Computed values

Calculations on Hf_Ce in ceria (cerium dioxide) with DD-RSH-CAM yield a nearest-neighbour Hf–O distance, charge state +3 of 2.03 angstrom, an off-centre displacement of the Hf atom at charge +3 of 0.47 angstrom, a nearest-neighbour Hf–O distance, charge state +2 of 2.08 angstrom, an off-centre displacement of the Hf atom at charge +2 of 0.38 angstrom, a nearest-neighbour Hf–O distance, charge state 0 of 2.24 angstrom and an off-centre displacement of the Hf atom at charge 0 of 0.01 angstrom.